DFT results

We ran AM05 on CdInGaSe2Te2 [C2] (at 1 GPa) and found that its theoretical minimum vertical band gap is 0.992 eV.